Computed values

Zr2TaRh [P4/mmm] / vdW-DF3-opt2 (remark: doubtful: it includes the strain energy of another functional's geometry) / formation energy -0.38 eV per atom
GaAlAsSb [Pmm2], neutral Ga vacancy (site 1 of 3), 24-atom cell, from the pure elements / PET-MAD-S 1.6 (machine-learned potential) / formation energy 0.37 eV
Sc5Ag4In [P4/mmm], (110) surface, 7.2 Å film / HSEsol / calculated band gap 0.00 eV
BiHfMg [P4/nmm], (100) face, 4.3 Å thick / r²SCAN / surface energy 1.16 J/m²
MgRh2Si [Fm-3m], neutral vacancy on the Rh sublattice, 32-atom supercell / HSE / density of states within about 0.4 eV of the Fermi level 0.223 states/eV per atom
AsLa2Pd [Cmcm], (001) face, 4.4 Å thick / HSE (remark: doubtful: it includes the strain energy of another functional's geometry) / surface energy 1.01 J/m²
Cu2InPt3 [Cmmm], (010) face, 12.1 Å thick / BEEF-vdW (remark: doubtful: it includes the strain energy of another functional's geometry) / surface energy 1.25 J/m²
silicon(IV) sulfide (SiS2) [P2_1/c], Pd incorporated on the Si sublattice, 1 out of 12 / LDA (remark: doubtful: it includes the strain energy of another functional's geometry) / substitution energy 2.99 eV
CrGeO4 [I4_1md], (110) face, 8.8 Å thick / HSE03 (remark: doubtful) / electron affinity 8.02 eV
Ga2RhSc4Zn [R-3m], neutral Ga-on-Rh antisite defect, 32-atom host supercell, chemical potentials taken from the elemental phases / r²SCAN / formation energy 0.65 eV
Si7Ge3Sn4 [P1], neutral Ge vacancy (next to 3 Si and 1 Sn), 28-atom cell, from the pure elements / r²SCAN+SOC (remark: doubtful: it includes the strain energy of another functional's geometry) / formation energy 1.31 eV
zincblende indium(III) nitride, F incorporated on the N sublattice, 1 out of 16 / HISS / calculated widest gap near the Fermi level 0.834 eV / calculated gap between filled and empty levels 0.256 eV; vs experiment: undoped InN (zincblende, F-43m): band gap 0.61 eV (direct)
Ba2GeTe2F2 [P-4m2], Sb substituting for Te, 1 in 8 / PET-MAD-S 1.6 (machine-learned potential) / substitution energy 1.30 eV
CSi5Sn2 [Cm] / GGA-PBEsol / density of states within about 0.2 eV of the Fermi level 0.075 states/eV per atom / shear modulus (Hill average) 52.15 GPa / Young's modulus (Hill average) 130.9 GPa / Poisson's ratio (Hill average) 0.255 / Vickers hardness (empirical estimate) 7.874 GPa / longitudinal speed of sound in a polycrystal 6.267 km/s
In7FeSe8 [Pm], middle pair / PET-OMat-S+D3(BJ) (machine-learned potential) / interaction energy of the pair (negative for attraction) 0.095 eV
A15 SnTa3, Mo incorporated on the Sn sublattice, 1 out of 8 / GGA-PBEsol / substitution energy -0.11 eV